Simulation summary

* P₃O₄Br (space group P4/mmm): PBEsol mean atomic volume 12.0 Å3/atom
* Hg₄Zn₂Se₅Te (space group P3m1): r2SCAN+SOC mean atomic volume 28.0 Å3/atom